Computed values

[r²SCAN+rVV10] amorphous Si3N4 with 4.3 NH2 and 4.3 NH per nm², carrying the product of Ru(dmbd)(CO)3 → Ru(dmbd)(CO)2* + CO, H2 adsorbed, 1.16 nm² cell (remark: one patch of a glass that a learned potential made; the slab has a lower form): shortest distance from the molecule's H to the surface's Si = 3.06 Å, net Bader charge of the adsorbed molecule = -0.01 e
[r²SCAN+rVV10] model SiOCH: methylated a-SiO₂, 2.8 Si-CH₃ nm⁻², 1.4 OH nm⁻², tricarbonyl(trimethylenemethane)ruthenium adsorbed on a full inhibitor layer of HCOOH (bound by HCOOH + OH* → CHO2* + H2O; 1.4 per nm²), less one molecule per cell,, 1.45 nm² cell (remark: one patch of a glass that a learned potential made; the slab may have a lower form): shortest distance from the molecule's H to the surface's Si = 3.04 Å, height of the precursor's Ru above the undisturbed layer's top heavy atom = 2.2 Å, net Bader charge of the adsorbed molecule = 0.00 e